Calculated properties

Compound, Space group, Method, Volume-specific absorption cross-section σ_abs/V of a small sphere in H₂O (400–700 nm) [μm²/μm³], Volume-specific absorption cross-section σ_abs/V of a small sphere in H₂O (700–1350 nm) [μm²/μm³]
ScRu2Ga, No. 123, r2SCAN, 15, 7.7
BaC8, Fddd, r2SCAN, 61, 8.6
CaZn2Sn2, P4/nmm, r2SCAN, 9.5, 5.5
YRu2As2, No. 139, r2SCAN, 15, 5.9
ScVZn4, No. 216, r2SCAN, 12, 5.1
V4FeGaC2, P-6m2, r2SCAN, 12, 3.5
YSc2Al2, No. 127, r2SCAN, 24, 6.7
La4SiPTe2, P2/m, r²SCAN+rVV10, 11, 6.4
Mn2WAl, Fm-3m, r2SCAN, 9.8, 4.6
Nb4Ga2N, No. 55, r2SCAN, 11, 4.4
Y4RuZn3, No. 47, r2SCAN, 16, 8.6
RhZn13, No. 12, r2SCAN, 8.5, 3.6
HfIn2, No. 62, r2SCAN, 11, 5.0
La2Ni3PtSi4, No. 115, r2SCAN, 18, 7.6
Sr2ScPt4Ge3, No. 115, r2SCAN, 19, 8.9
La2CuZn16, No. 160, r2SCAN, 11, 4.0